Simulation summary

Mg2CuAsS in P3m1, #156 by DFT (r2SCAN) -> computed band gap 0.70 eV
ditellurium iodide in Pmmm, #47 by optB86b-vdW -> computed band gap 0.00 eV; vs expt.: Te2I (phase not stated): band gap 0.69 eV (single crystal, thermal gap from conductivity, electrical conductivity vs temperature)